| formula | symmetry | functional | mixing energy relative to CuInSe2 and CuGaSe2 in the P-4m2 structure [meV atom⁻¹] |
|---|---|---|---|
| Cu2InGaSe4 | I-42m | LDA | -1.439 |